First-principles data

According to DFT (PBEsol), diffusion of the Si self-interstitial along the Σ11 (113)[1-10] symmetric tilt grain boundary in fluorite CoSi2 (remark: not checked against measurements; the defect's lowest form includes an antisite, and might come apart) has a defect segregation energy, E_seg, from the CoSi2 bulk to the boundary (negative for attraction) of -0.06 eV.